DFT results

Experiment gives AlF3 (phase not stated) a thermal conductivity of 0.31 W/(m K) (cross-plane, 0.194-0.544 um film on sapphire). Within Boltzmann equation in PET-MAD, on a structure that the potential relaxed and DFT didn't, AlF3 (space group Fd-3m) (temperature: 300) is found to have an isotropic average of the lattice thermal conductivity κl at 300 K from MLP-based BTE calculations of 13.43 W/(m K), a lattice thermal conductivity along the most conductive direction at 300 K from the Boltzmann transport equation with a machine-learned potential of 13.43 W/(m K), a lattice thermal conductivity along the least conductive direction at 300 K (BTE, machine-learned potential) of 13.43 W/(m K), a MLIP-based Boltzmann-transport lattice thermal conductivity anisotropy (highest/lowest direction) at 300 K of 1.00, an isotopically pure mean κL at 300 K (MLIP, BTE) of 13.43 W/(m K) and a mean frequency-normalised phonon linewidth at 300 K from MLIP-based Boltzmann transport of 1.04 %.